First-principles data

(101)-oriented alpha-cristobalite SiO₂ with a silanol number of 4.9 OH/nm2 (all single silanols), reaction Zn-O-H* + InMe3 → Zn-O-InMe2* + CH4 (next cycle's ligand exchange; following O-H* + ZnMe2 → O-ZnMe* + CH4 and then O-ZnMe* + H2O → O-Zn(OH)* + CH4; the grafted Zn is bonded to one O and one OH of the surface), calculated in a cell of 1.63 square nanometers by r2SCAN+rVV10 (remark: other bonds change too) => top of the slab's occupied states referenced to vacuum after the step once any gaseous product has left -6.94 eV, slab LUMO energy relative to vacuum after the reaction step (any gaseous product removed) -1.78 eV, net change over the step in the simulation cell's out-of-plane dipole (positive outwards, initial surface to final surface, any gas-phase product removed) 0.33 e Å
clean InAs(111)B-(2×2) surface, reaction Zn(C2H5)2(g) → ZnC2H5* + C2H5* (dissociative adsorption) at two atoms of one trimer (bare As and bare As), cell cross-section 1.92 nm² parallel to the surface by r2SCAN+rVV10 => d(Zn–As) at the TS (bond formed) 3.23 Å, d(C–As) at the TS (bond formed) 2.38 Å, d(Zn–C) at the TS (bond cleaved) 2.24 Å, lower bound on ν_imag at the transition state 152 cm⁻¹
α-gallium mononitride, interstitial Ir, charge +2, spin 1/2, about Cs symmetry, nucleus: Ga with 4 N at 1.95 to 1.97 Å, 3.64 Å from the atom with the most spin by r2SCAN on HSE06 geometries (remark: this charge is never the stable one; the isotropic part lacks core polarization; in a test radical the isotropic part was over 25% off the all-electron value) => ⁶⁹Ga isotropic hyperfine coupling 7.75 MHz, anisotropic part (A∥ − a_iso)/2 of the ⁶⁹Ga hyperfine interaction 0.47 MHz
hexagonal Laves phase YOs₂ by TASK (remark: not checked against measurements; the lattice has imaginary phonons at 295 K in one or more functionals) => resistivity–mean free path product for transport along a, constant-λ approximation 13.0 ×10⁻¹⁶ Ω m², ρλ along the c axis at constant λ 7.81 ×10⁻¹⁶ Ω m², orientation-averaged ρ₀λ figure of merit in the constant-mean-free-path approximation 10.7 ×10⁻¹⁶ Ω m²
isolated slab of 6 cation layers cleaved from bulk brookite TiO₂ parallel to (010), reference cell for hkl: 9.2 × 5.4 × 5.1 Å, adsorbate loading per face: 2 H₂O per 47 Å² by r2SCAN+rVV10 (remark: not checked against measurements; sensitive to the arrangement of H; the k-mesh can miss a band edge) => EA (bulk band edge, mean of both faces) 4.39 eV
the gas-phase ion-pair formation e⁻ + CrO2(OEt)2 → CrO2(OEt)⁻ + OEt⁺ (rearranged) + e⁻ by B2GP-PLYP-D3(BJ)//ωB97X-D3(BJ) (remark: not checked against measurements; the double hybrid and the other functionals disagree) => thermochemical onset at 0 K 8.52 eV
hydroxylated m-HfO₂(-111) (2.3 terminal OH nm⁻², 2.3 bridging OH nm⁻²), reaction O-H* + SnI4 → O-SnI3* + HI (first ligand exchange), calculated in a cell of 1.31 square nanometers by transition-state theory on r2SCAN+rVV10 (remark: this method missed its lab check on barriers; the products lie above the transition state) => log₁₀ of the barrier-crossing rate constant (s⁻¹) from an intermediate at 100 °C 1.4, log₁₀ of the barrier-crossing rate constant (s⁻¹) from an intermediate at 200 °C 4.0, log₁₀ of the barrier-crossing rate constant (s⁻¹) from an intermediate at 300 °C 5.7, log₁₀ of the barrier-crossing rate constant (s⁻¹) from an intermediate at 400 °C 6.9
bare W(110), band of the skeletal bend at C bonded to O, Ru and two W (mixed with the symmetric Ru-C stretch of CH2 bonded to C and Ru; 2 modes per cell) at the reacting site after the step Ru(dmbd)(CO)3 → Ru(dmbd)(CO)2* + CO* (dmbd = 2,3-dimethylbutadiene), 1.1 nm² cell by PBEsol (remark: such values missed their lab check in r2SCAN+rVV10; the product may have lower forms) => intensity-weighted ⟨ν̃_harm⟩ 381 cm⁻¹
clean Ti(0001), surface Ti atom (bonded to 9 Ti, and to O of the adsorbate; 0.1 Å above the adsorbate-free surface's top heavy atom; one of 2 alike) beside reacted MeOH (split into CH3O (on Ti) and H (on Ti)), adsorbed at an areal density of 0.84/nm² by PBEsol ΔSCF on r2SCAN+rVV10 geometries (remark: its lab check passed, but had no case like this; other products may be lower) => Ti 2p3/2 core-level binding energy relative to EF (calibrated against one experimental peak) 453.80 eV, Ti 2p3/2 core-level shift with respect to the substrate line 0.07 eV
gas-phase insertion SiH(N(CH3)2)3 + SiF2 → CH3N(CH3)Si(N(CH3)2)(SiHF2)N(CH3)CH3 by transition-state theory with Eckart tunneling on r2SCAN-D4//ωB97X-D3(BJ) (remark: the same calculation in ωB97M-V missed its lab check on rates; may be far slower at low pressure) => log10 k_HPL at 100 °C (k in cm³/molecule/s) -21.5, log10 k_HPL at 200 °C (k in cm³/molecule/s) -20.1, log10 k_HPL at 300 °C (k in cm³/molecule/s) -19.1, log10 k_HPL at 400 °C (k in cm³/molecule/s) -18.5
hydroxylated (0001)-oriented α-Al₂O₃ slab with 5.1 singly coordinated and 5.1 bridging OH groups per nm², Si atom (in C3H9Si; bonded to 3 C, and to O of the surface) of reacted SiMe3Cl (split into C3H9Si (on O) and Cl (on Al)), adsorbed at an areal density of 0.73/nm² by PBEsol ΔSCF on r2SCAN+rVV10 geometries (remark: not checked against measurements; other products may be lower) => Si 2p3/2 XPS chemical shift vs. Si bonded to 3 C and one Cl in gas-phase TMCS 0.39 eV
Si–Ge oxidation reaction between HO₂⁻ and the SiH₂(GeH₃)–GeH₃ molecular cluster model of SiGe in aqueous solution, non-concerted oxidation, 1 mol dm⁻³ etchant, no further explicit water molecules by LC-ωPBE-D3(BJ)/SMD//B3LYP-D4 (remark: this method missed its lab check; no saddle was found, so a constrained structure stands in for it; with so few waters the separated reactants lie too high, so the etchant seems too reactive) => free energy of the Si–O bond-forming transition state TS1 relative to the isolated reactants at 25 °C 31.9 kJ/mol